Ca2MgTeS2 (Immm, no. 71) | SevenNet-0 (machine-learned potential) (remark: doubtful: the cell and its end members may not have kept one structure) | ΔH_mix relative to Ca2MgS3 (Immm) and Ca2MgTe3 (Immm) 64.73 meV/atom